First-principles data

r2SCAN + SOC gives SrEuH2Br2 (space group P4mm) a MAE/V of 0.51 MJ/m³, a MAE of 0.41 meV per magnetic atom, a μ₀H_a of 2.0 T, a κ (magnetic hardness) of 1.26 and an upper bound on (BH)_max of 81 kJ/m³. r2SCAN + SOC predicts that chromium aluminum germanide (CrAlGe) (space group F222) has a MAE/V of 0.014 MJ/m³ and a MAE of 0.0038 meV per magnetic atom. r2SCAN + SOC predicts that intermetallic Co2Ni3Pd (space group R-3m) has a MAE/V of 1.06 MJ/m³, a MAE of 0.091 meV per magnetic atom, a μ₀H_a of 2.4 T, a κ (magnetic hardness) of 1.04 and an upper bound on (BH)_max of 244 kJ/m³. r2SCAN + SOC gives intermetallic CrPdPt2 (space group P4/mmm) a MAE/V of -1.23 MJ/m³ and a MAE of -0.45 meV per magnetic atom.